Computed values

Q: What does PET-OMat-S (machine-learned potential) give for TaRhNi (#194)?
A: The lowest q = 0 optical phonon frequency ν_opt (minus sign if imaginary) is 72.94 cm⁻¹.

Task: estimate the HSE06 hybrid DFT result for ZrVMo (#156).
Answer: lowest q = 0 optical phonon frequency ν_opt (minus sign if imaginary) 171.6 cm⁻¹

Q: What does PET-OMAD-S (machine-learned potential) give for ordered Mo0.5W0.5SiC2 (#156)?
A: The lowest q = 0 optical phonon frequency ν_opt (minus sign if imaginary) is 98.88 cm⁻¹.

Task: estimate the LDA+U result for FeO (#131) (on the lattice of CuO) (remark: doubtful).
Answer: lowest q = 0 optical phonon frequency ν_opt (minus sign if imaginary) 96.61 cm⁻¹